Calculated properties

We ran WC on LaBiAl2O6 (P4/nbm) (remark: doubtful: it includes the strain energy of another functional's geometry) and found that its energy relative to the I-42m ordering is 4.052 meV/atom.